Simulation summary

| compound | system | method | remark | thermochemical onset at 0 K [eV] |
|---|---|---|---|---|
| process BH$_2$(NiPr$_2$)(g) + e⁻ → BH(NiPr$_2$)(g) + H⁺(g) + 2e⁻ | - | r2SCAN-D4//ωB97X-D3(BJ) | not checked against measurements | 17.87 |
| gas-phase dissociative ionization e⁻ + Cu(acac)(NMe3) → Cu(acac)⁺ + NMe3 + 2 e⁻ | acac: acetylacetonato | PBE0-D3(BJ)//ωB97X-D3(BJ) | not checked against measurements; the double hybrid and the other functionals disagree | 8.75 |